Computed values

[revPBE+U] Sr2RuFeO6 (space group P4/mmm), +1.5% uniaxial strain along [110] (remark: doubtful: the cell isn't fully relaxed): calculated bandgap = 0.00 eV